Simulation summary

Compound	Space group	System	Functional	Nearest O–Ta separation [Å]	O–vacancy distance (vacancy on the nearest ideal C site) [Å]	O displacement from the center of the nearest Ta vacancy [Å]
TaC	Fm-3m	O trapped at a vacancy of Ta, O next to 5 Ta, host C displaced off the lattice sites	r2SCAN	2.20	0.17	2.4